First-principles data

| Compound | Theory | Binding energy per unit area [meV Å⁻²] |
|---|---|---|
| bilayer with PtTeSe on top of PdS₂ | r²SCAN+rVV10 | 18.31 |